Calculated properties

Formula, Space group, Functional, Bulk modulus K [GPa]
Ta4Cr3RuN4, I4mm, PBEsol, 326
Pt2GeSi, Fm-3m, PBEsol, 188
Zr3CuAl3Ge2, P-62m, PBEsol, 130
Mg3Cd2ZnSe6, P-4m2, PET-OMat-S (machine-learned potential), 46
ordered Al0.5Ga0.5Sb0.75As0.25, P3m1, LDA, 59
ordered CaHf0.5Zr0.5Sb2, P2/m, PBEsol, 61
YTiHfIr2, I-4m2, PET-OMat-S (machine-learned potential), 139
ordered ZnGe0.5Si0.5P2, I-42m, PET-OMat-S (machine-learned potential), 77